Calculated properties

Compound  Space group  Case  Theory  Remark  E_form [eV atom⁻¹]
Hf₄GaSnN₂  P6̄m2  -  rev-vdW-DF2  doubtful: it includes the strain energy of another functional's geometry  -1.23
CdBi₂PbO₆  R3  -  SCAN+rVV10  -  -1.16
AgInSTe  Cc  -  r2SCAN+SOC  -  -0.46
MoAu  Pmmn  -  LDA  -  0.18
HfW₄S₁₀  C2/m  -  rVV10  -  -0.90
FeB₄  Immm  -  RPA@r2SCAN  -  -0.06
TaNbRuCu  P2/m  -  BEEF-vdW  -  -0.06
In₂AlP₂As  Cm  -  PET-OMat-S (machine-learned potential)  -  -0.34
TiZrSe₃Te  P3m1  -  LDA  -  -1.12
Nb7Ir  I4/mmm  -  r2SCAN  -  -0.24
Ga₃Al₃As₂Sb₄  P3m1  -  r2SCAN  -  -0.28
NbZrGe₂As₂  P4mm  -  r2SCAN  -  -0.67
MgZnTe₂  Pmn2₁  -  BLYP  -  -0.81
BaCu₂SiS₄  I4̄2m  -  PET-MAD-S 1.6 (machine-learned potential)  -  -1.07
Ca₂SeTe  P6̄m2  -  PBEsol  -  -1.65
In4GaAsBi4  R3m  -  PBEsol  -  0.03
Mo6AgNi  Pm-3  -  MACE-MPA-0 (machine-learned potential)  -  0.21
MgNiPtZn  F4̄3m  -  PBEsol  -  -0.44
BaMgO₂  P4/nmm  -  PBEsol+D3(BJ)  -  -2.89
TiRhCuSn  F4̄3m  -  RPA@r2SCAN  -  -0.52
YZn₄Ag  F4̄3m  -  HSE06  doubtful: it includes the strain energy of another functional's geometry  -0.20
Cs₂TlInTe₂  Pm  1/1 superlattice  PBEsol  -  -0.60
AgCuZnSiTe₃Se  P1  -  HSE06  -  -0.34
ZnAsS3  C2/m  -  rVV10  -  -0.31